First-principles data

| compound | symmetry | system | functional | enthalpy of formation [eV atom⁻¹] |
|---|---|---|---|---|
| ZrSnS2Te2 | Pm | free-standing 2D crystal, 1-layer | r2SCAN+D3(BJ) | -0.8 |